transition-state theory on ωB97M-V//r2SCAN+rVV10 predicts that the reaction [C7H5O2]* + HfCl4 → Cl* + [C7H5O2]HfCl3 at a full inhibitor layer of benzoic acid (bound by PhCOOH + OH* → C7H5O2* + H2O; 3.4 per nm²) on amorphous SiO2 with 4.1 OH per 100 Å² of surface (lateral cell area 1.45 nm², under 10 Pa of gas) (remark: not checked against measurements; one patch of a glass that a learned potential made; the slab has a lower form; with estimated vibrations) has a k_B T² d ln k_des/dT for the gaseous product at 250 °C of 0.95 eV and a common logarithm of k_des in s⁻¹ for the volatile product at 250 °C of 10.5.
transition-state theory on rev-vdW-DF2//r2SCAN+rVV10 gives (cyclopentadienyl)tris(dimethylamido)hafnium adsorbed on a full inhibitor layer of benzenethiol (bound by PhSH → C6H5S* + ½ H2; 1.9 per nm²), less one molecule per cell, on clean (0001) facet of Ru (lateral cell area 1.57 nm², under 10 Pa of gas) (remark: not checked against measurements; the inhibitors move aside, over an unknown barrier; with estimated vibrations) a base-10 logarithm of the equilibrium fractional coverage of the intact adsorbate at 250 °C, without reactions of -4.4.
ωB97M-V//r2SCAN+rVV10 gives H2 adsorbed on β-Si3N4(0001) with 6.0 OH and 6.0 NH per nm², carrying the product of O-H* + RuCp2 → O-Ru(C5H5)* + CpH (1.50 nm² periodic slab model) (remark: not checked against measurements; the slab has a lower form) a molecular adsorption energy (negative if bound) of -0.57 eV.
transition-state theory on r2SCAN+rVV10 gives H2 adsorbed on a full inhibitor layer of butanoic acid (bound by nPrCOOH → C4H7O2* + ½ H2; 5.6 per nm²) on clean (100)-oriented TiN surface (1.78 nm² periodic slab model) (remark: this method missed its lab check on layers' densities and losses) a log10 of the pre-exponential factor for molecular desorption in s⁻¹ at 250 °C of 11.9, a log10 of the rate coefficient for molecular desorption in s⁻¹ at 150 °C of 12.5, a log10 of the rate coefficient for molecular desorption in s⁻¹ at 250 °C of 12.4, a log10 of the rate coefficient for molecular desorption in s⁻¹ at 350 °C of 12.3 and a log10 of the rate coefficient for molecular desorption in s⁻¹ at 450 °C of 12.2.
r2SCAN+rVV10 predicts that the reaction Cl* + SiH3Cl → H* + SiH2Cl2 on Si0.5Ge0.5(100)(2×1) at 1 ML Cl coverage (one Cl on each dimer atom) (1.22 nm² periodic slab model) (remark: this method missed its lab check on barriers; one random arrangement of the alloy) has an activation energy from the adsorbed state of 1.40 eV and a saddle-point energy relative to the isolated reactants of 1.20 eV.
HSE06-D3(BJ)//r2SCAN+rVV10 gives the reaction MoOCl4* + H2 → MoHCl4(OH)* on amorphous MoO3 with 4.1 OH per nm² (a model of molybdenum's native oxide), carrying the product of O-H* + MoCl5 → O-MoCl4* + HCl (with that O pulled off the surface) (1.46 nm² periodic slab model) (remark: not checked against measurements; from a constrained structure, not a true saddle; one patch of a glass that a learned potential made; the precursor's own reaction is doubtful) a saddle-point energy relative to the isolated reactants of 2.20 eV.
transition-state theory on optB88-vdW//r2SCAN+rVV10 predicts that the reaction Hf(MeCp)2Me2 → C14H19Hf* + H* (by C-H scission; Hf(MeCp)2Me2 = dimethylbis(methylcyclopentadienyl)hafnium) on clean (111) facet of Cu (lateral cell area 1.48 nm², under 10 Pa of gas) (remark: r2SCAN+rVV10 missed its lab check on sticking probabilities) has an activation energy for reaction out of the adsorbed state from the Arrhenius equation at 250 °C of 1.38 eV, a lg(k/s⁻¹) for the reaction starting from the adsorbed state, 250 °C of -0.5, a log10 of the reverse rate constant in s⁻¹ at 250 °C of 6.0 and a log10 of the reactive sticking coefficient at 250 °C of -8.2.
transition-state theory on optB88-vdW//r2SCAN+rVV10 gives the reaction O-H* + MoO2Cl2 → O-MoO2Cl* + HCl at a full inhibitor layer of octylphosphonic acid (bound by OctPO3H2 → OctPO3H2*; 4.5 per nm²) on amorphous Al2O3 with 7.2 OH per nm² (1.11 nm² cell, gas at 10 Pa) (remark: not checked against measurements; an unconfirmed saddle; one patch of a glass that a learned potential made; the reference layer relaxed to a lower form; the slab has a lower form; with estimated vibrations) a lg(k/s⁻¹) for the reaction starting from the adsorbed state, 400 °C of -5.6.
RPBE//r2SCAN+rVV10 predicts that the reaction Mo(cht)(CO)3 → MoC10H8O3* (in which its C bonds to the surface's N; Mo(cht)(CO)3 = tricarbonyl(cycloheptatriene)molybdenum) on distorted bare cubic TaN(100) surface (1.54 nm² periodic slab model) (remark: r2SCAN+rVV10 missed its lab check on barriers; a structure isn't fully relaxed; its electronic state is in doubt; the ideal slab's distortion is peculiar to this cell) has a saddle-point energy relative to the isolated reactants of 0.72 eV.
transition-state theory on HSE06-D3(BJ)//r2SCAN+rVV10 predicts that tricarbonyl(cycloheptatriene)molybdenum adsorbed on amorphous WO3 with an OH density of 4.1 nm⁻², as a model of native W oxide (lateral cell area 1.46 nm², under 10 Pa of gas) (remark: not checked against measurements; one patch of a glass that a learned potential made) has a base-10 logarithm of the equilibrium fractional coverage of the intact adsorbate at 250 °C, without reactions of -7.1.
transition-state theory on r2SCAN+rVV10 predicts that the reaction CoCp(CO)2 → C7H4CoO2* + H* (by C-H scission; CoCp(CO)2 = dicarbonyl(cyclopentadienyl)cobalt) on clean (110) facet of Mo (lateral cell area 1.12 nm², under 10 Pa of gas) (remark: this method missed its lab check on sticking probabilities; a structure isn't fully relaxed; the adsorbed molecule has a nearly broken bond; with estimated vibrations) has an activation energy for reaction out of the adsorbed state from the Arrhenius equation at 250 °C of 0.71 eV, a log10 of the prefactor of the reaction from the adsorbed state in s⁻¹ at 250 °C of 13.3 and a lg(k/s⁻¹) for the reaction starting from the adsorbed state, 250 °C of 6.5.
optB88-vdW//r2SCAN+rVV10 predicts that the reaction Ru(tmm)(CO)3 → Ru(tmm)(CO)2* + CO (Ru(tmm)(CO)3 = tricarbonyl(trimethylenemethane)ruthenium) at a full inhibitor layer of butylphosphonic acid (bound by BuPO3H2 + OH* → PC4H10O3* + H2O; 3.8 per nm²) on disordered RuO2 on Ru(0001) with an OH density of 3.8 nm⁻² (ruthenium native-oxide model) (1.57 nm² periodic slab model) (remark: not checked against measurements; from a constrained structure, not a true saddle; its electronic state is in doubt; one patch of a glass that a learned potential made) has a saddle-point energy relative to the isolated reactants of 3.39 eV, an activation energy from the adsorbed state of 4.26 eV and a ΔE_TS = E_TS(with inhibitor) − E_TS(without inhibitor), best site on each surface of 3.09 eV.
r2SCAN+rVV10 gives the reaction F* + Hf(NMe2)4 → NMe2* + HfF(NMe2)3 (Hf(NMe2)4 = tetrakis(dimethylamido)hafnium) on amorphous HfO2 surface with 6.7 F atoms per nm² (1.19 nm² periodic slab model) (remark: this method missed its lab check on barriers; crowded by its periodic images; one patch of a glass that a learned potential made; the slab has a lower form) an activation energy from the adsorbed state of 0.52 eV and a saddle-point energy relative to the isolated reactants of -2.39 eV.
transition-state theory on r2SCAN+rVV10 predicts that MoCl5 adsorbed on a full inhibitor layer of butanethiol (bound by BuSH → C4H9S* + ½ H2; 5.4 per nm²), less one molecule per cell, on clean (111) facet of Pt (lateral cell area 1.67 nm², under 10 Pa of gas) (remark: not checked against measurements; the inhibitors move aside, over an unknown barrier; with estimated vibrations) has a base-10 logarithm of the equilibrium fractional coverage of the intact adsorbate at 400 °C, without reactions of -1.8.
transition-state theory on ωB97M-V//r2SCAN+rVV10 gives dicarbonyl(methylcyclopentadienyl)(nitrosyl)molybdenum adsorbed on amorphous Ta2O5 with 4.7 OH per 100 Å² of surface (lateral cell area 1.27 nm², under 10 Pa of gas) (remark: not checked against measurements; one patch of a glass that a learned potential made; the slab has a lower form) a base-10 logarithm of the equilibrium fractional coverage of the intact adsorbate at 250 °C, without reactions of -1.5.
optB88-vdW//r2SCAN+rVV10 gives the reaction Hf(OtBu)4 → Hf(OtBu)3* + OtBu* (with one of the surface's OH pulled off it and onto the Hf in the product's settled form; Hf(OtBu)4 = tetrakis(tert-butoxo)hafnium) on amorphous InGaZnO4 with 6.9 OH per 100 Å² of surface (2.33 nm² periodic slab model) (remark: r2SCAN+rVV10 missed its lab check on barriers; a lower path may exist; one patch of a glass that a learned potential made; the slab has a lower form) a saddle-point energy relative to the isolated reactants of -1.32 eV.
optB88-vdW//r2SCAN+rVV10 predicts that HfCl4 adsorbed on a full inhibitor layer of (dimethylamino)trimethylsilane (bound by SiMe3(NMe2) + H* → SiC3H9* + C2H7N; 2.8 per nm²), less one molecule per cell, on OH-terminated wz-CoO(0001), 5.7 bridge-bonded OH per nm², a model for cobalt's native oxide (1.40 nm² periodic slab model) (remark: not checked against measurements; this method nearly closes the oxide's gap) has a molecular adsorption energy (negative if bound) of -3.24 eV.
ωB97M-V//r2SCAN+rVV10 predicts that the reaction Ru(C6H6)(chd·H)* + H2 → RuH(C6H6)* + chd·H2 on Si(100)-(2×1), with one H on each dimer atom, carrying the product of Si-H* + Ru(C6H6)(chd) → Si-Ru(C6H6)(chd·H)* (1.18 nm² periodic slab model) (remark: not checked against measurements; a higher saddle may lie on the way; a lower path may exist; the saddle covers only part of the step) has an activation energy from the adsorbed state of 1.20 eV and a saddle-point energy relative to the isolated reactants of 1.09 eV.
transition-state theory on optB88-vdW//r2SCAN+rVV10 gives the reaction HfCl4 → HfCl3* + Cl* at a full inhibitor layer of (dimethylamino)trimethylsilane (bound by SiMe3(NMe2) → SiC3H9* + C2H6N*; 1.2 per nm²), less one molecule per cell, on (2×1)-O/W(110) with 1/2 ML of O at 3-fold sites (lateral cell area 1.70 nm², under 10 Pa of gas) (remark: not checked against measurements; the product can fall back, so it assumes a further step that takes 1 s; with estimated vibrations) a log10(r_net / s⁻¹) per site at 150 °C, competing reactions neglected of -0.3, a log10(r_net / s⁻¹) per site at 250 °C, competing reactions neglected of -0.3 and a log10(r_net / s⁻¹) per site at 350 °C, competing reactions neglected of -0.2.
r2SCAN+rVV10 predicts that the reaction [C6H5N]H* + Ru(EtCp)2 → [C6H5N]Ru(EtCp)* + EtCpH (Ru(EtCp)2 = bis(ethylcyclopentadienyl)ruthenium) at a full inhibitor layer of aniline (bound by aniline → C6H6N* + H*; 2.7 per nm²) on bare Pnma-NiSi(010) (b < a, c) (1.13 nm² periodic slab model) (remark: not checked against measurements; from a constrained structure, not a true saddle; other bonds change too; the slab has a lower form) has a saddle-point energy relative to the isolated reactants of 2.92 eV and an activation energy from the adsorbed state of 3.90 eV.
transition-state theory on r2SCAN+rVV10 gives the reaction O-[C3H9Si]* + HfCl4 → O-HfCl3* + [C3H9Si]Cl at a full inhibitor layer of (dimethylamino)trimethylsilane (bound by SiMe3(NMe2) + H* → SiC3H9* + C2H7N; 2.3 per nm²) on hydroxylated rutile SnO2(110), with 4.7 terminal OH and 4.7 bridging OH per nm² (1.29 nm² cell, gas at 10 Pa) (remark: not checked against measurements; from a constrained structure, not a true saddle; sensitive to the slab's thickness; the top may be a constrained point on the way into the layer; with estimated vibrations) an activation energy for reaction out of the adsorbed state from the Arrhenius equation at 250 °C of 1.16 eV, a log10 of the prefactor of the reaction from the adsorbed state in s⁻¹ at 250 °C of 11.6, a lg(k/s⁻¹) for the reaction starting from the adsorbed state, 250 °C of 0.4, a log10 of the reverse rate constant in s⁻¹ at 250 °C of 1.4 and a log10 of the reactive sticking coefficient at 250 °C of -14.1.
transition-state theory on r2SCAN+rVV10 gives the reaction Ru(EtCp)2 → C14H17Ru* + H* (by C-H scission; Ru(EtCp)2 = bis(ethylcyclopentadienyl)ruthenium) on clean (111) facet of Ir (lateral cell area 1.02 nm², under 10 Pa of gas) (remark: this method missed its lab check on sticking probabilities; a higher saddle may lie on the way; crowded by its periodic images; the adsorbed molecule has a nearly broken bond; with estimated vibrations) an activation energy for reaction out of the adsorbed state from the Arrhenius equation at 250 °C of 0.71 eV, a log10 of the prefactor of the reaction from the adsorbed state in s⁻¹ at 250 °C of 13.3 and a lg(k/s⁻¹) for the reaction starting from the adsorbed state, 250 °C of 6.4.
transition-state theory on optB88-vdW//r2SCAN+rVV10 gives the reaction B2H6 → B2H5* + H* (with further changes of bonds) on H/Ge(100)-(2×1) at one H per dimer atom (lateral cell area 1.28 nm², under 10 Pa of gas) (remark: r2SCAN+rVV10 missed its lab check on sticking probabilities; a lower path may exist; other bonds change too; the product can fall back, so it assumes a further step that takes 1 s; with estimated vibrations) a log10(r_net / s⁻¹) per site at 150 °C, competing reactions neglected of -27.9, a log10(r_net / s⁻¹) per site at 250 °C, competing reactions neglected of -24.5, a log10(r_net / s⁻¹) per site at 350 °C, competing reactions neglected of -22.5 and a log10(r_net / s⁻¹) per site at 450 °C, competing reactions neglected of -21.0.